First-principles data

LaYAl6 in P-6m2 by GGA-PBE → theoretical band-gap energy 0.00 eV
cubic Ti4Fe3Co in Im-3m by GGA-PBE → theoretical band-gap energy 0.00 eV